Calculated properties

crystal; symmetry; functional; result
CaLaAu2As2; No. 164; HSE06 hybrid DFT; frequency of the lowest Γ-point optical mode (negative values denote imaginary frequencies) 55.05 1/cm
VRu2Si; No. 123; DFT (PBEsol); K0 280 GPa